{"compound": "an extra S atom in amorphous Ta2N", "system": "mean over cells", "method": "r2SCAN on a learned potential's geometries", "remark": "a learned potential made the glass; too high, as those sites weren't relaxed in DFT", "median ΔE of the other sites relative to the lowest-energy site [eV]": 3.36}
{"compound": "an extra Ar atom in amorphous TaN", "system": "mean over cells", "method": "r2SCAN on a learned potential's geometries", "remark": "a learned potential made the glass; too high, as those sites weren't relaxed in DFT", "median ΔE of the other sites relative to the lowest-energy site [eV]": 5.23}